Simulation summary

ScFe6Ge4(0001) in R-3m, no. 166, film thickness 6.5 Å | PBEsol (remark: not the ground state) | surface energy 1.81 J/m2
Sr2AgAl in P21/m, (010) surface, 9.3 Å film | vdW-DF3-opt2 (remark: doubtful: it includes the strain energy of another functional's geometry) | surface energy 0.68 J/m2
CuSn2(111) in Fm-3m, no. 225, film thickness 11.1 Å | r2SCAN+SOC (remark: doubtful: it includes the strain energy of another functional's geometry) | surface energy 0.47 J/m2
CuP2(001) in P21/c, no. 14, film thickness 3.4 Å | r²SCAN | surface energy 0.98 J/m2
BaZn2Si2(100) in I4/mmm, no. 139, film thickness 6.7 Å | BEEF-vdW | surface energy 0.82 J/m2
EuIn4(100) in C2/m, no. 12, film thickness 11.1 Å | r²SCAN | surface energy 0.64 J/m2
NbMo(110) in Pm-3m, no. 221, film thickness 13.6 Å | PBEsol | surface energy 2.87 J/m2
YH2Cl(11-20) in P6/mmm, no. 191, film thickness 7.6 Å | PBEsol | surface energy 0.55 J/m2
Hf2Nb2CN2(100) in Imm2, no. 44, film thickness 8.8 Å | HSE06 (remark: doubtful: it includes the strain energy of another functional's geometry) | surface energy 1.76 J/m2
Ta3Mo2Fe(110) in P4/mmm, no. 123, film thickness 6.7 Å | PET-OMat-S (machine-learned potential) | surface energy 2.58 J/m2
LaCuS2(100) in Pnma, no. 62, film thickness 7.2 Å | PBEsol | surface energy 0.52 J/m2
TiCu2 in Cmcm, (010) surface, 9.0 Å film | SCAN+rVV10 (remark: doubtful: it includes the strain energy of another functional's geometry) | surface energy 1.96 J/m2
Sc4RhGa3(110) in P4/mmm, no. 123, film thickness 11.6 Å | optB88-vdW (remark: doubtful: it includes the strain energy of another functional's geometry) | surface energy 1.37 J/m2
VHfTaC3 in I4mm, (100) surface, 4.7 Å film | PET-MAD-S 1.6 (machine-learned potential) | surface energy 3.69 J/m2
NaLuSe2(11-20) in R-3m, no. 166, film thickness 10.0 Å | TM (remark: doubtful: it includes the strain energy of another functional's geometry) | surface energy 0.89 J/m2
Ti6Ni7(10-11) in R-3m, no. 166, film thickness 4.0 Å | HSE06 (remark: doubtful: it includes the strain energy of another functional's geometry) | surface energy 2.36 J/m2
YVN2 in P63/mmc, (11-20) surface, 7.7 Å film | MACE-MPA-0 (machine-learned potential) | surface energy 1.22 J/m2
In4GaAsSb4 in I-4m2, (100) surface, 9.0 Å film | SevenNet-l3i5 (machine-learned potential) | surface energy 0.31 J/m2
BaMg3(0001) in P63/mmc, no. 194, film thickness 10.7 Å | SCAN+rVV10 (remark: doubtful: it includes the strain energy of another functional's geometry) | surface energy 0.55 J/m2
BaAg2Sn2(100) in I4/mmm, no. 139, film thickness 9.6 Å | PBEsol | surface energy 0.78 J/m2
Ti3Co2Al3(10-10) in P-62m, no. 189, film thickness 11.6 Å | HSE06 (remark: doubtful: it includes the strain energy of another functional's geometry) | surface energy 2.62 J/m2
BeTl2GeTe4(001) in I-42m, no. 121, film thickness 6.5 Å | PBEsol | surface energy 0.53 J/m2
Sr2CdO3(100) in Immm, no. 71, film thickness 10.6 Å | rVV10 (remark: doubtful: it includes the strain energy of another functional's geometry) | surface energy 1.43 J/m2
HfNiGe in P63mc, (10-10) surface, 3.5 Å film | BEEF-vdW (remark: doubtful: it includes the strain energy of another functional's geometry) | surface energy 1.96 J/m2
NiTeO4(110) in Imma, no. 74, film thickness 8.5 Å | r²SCAN (remark: not the ground state) | surface energy 0.77 J/m2
Y6GaAs2(10-10) in P-62m, no. 189, film thickness 20.3 Å | HISS (remark: doubtful: it includes the strain energy of another functional's geometry) | surface energy 0.61 J/m2
SnZrBr6(11-20) in R-3, no. 148, film thickness 13.6 Å | r2SCAN+D3(BJ)-ATM (remark: doubtful: the cells may differ in a second way, such as a distortion that only some of them made, so their differences needn't come from the stated change) | surface energy 0.19 J/m2
TlCdCrCl6(11-20) in P312, no. 149, film thickness 6.5 Å | HSE12 (remark: doubtful: it includes the strain energy of another functional's geometry) | surface energy 0.19 J/m2
FeCo4Ni2 in R3m, (11-20) surface, 4.9 Å film | r²SCAN | surface energy 2.49 J/m2
Sc4Cu2ZnAl(11-20) in R-3m, no. 166, film thickness 9.3 Å | PET-MAD-S 1.6 (machine-learned potential) | surface energy 1.43 J/m2
Sr2NbO4(100) in I4/mmm, no. 139, film thickness 4.0 Å | MACE-MPA-0 (machine-learned potential) | surface energy 0.48 J/m2
MoCo2Ni(100) in I-4m2, no. 119, film thickness 5.3 Å | r²SCAN | surface energy 2.83 J/m2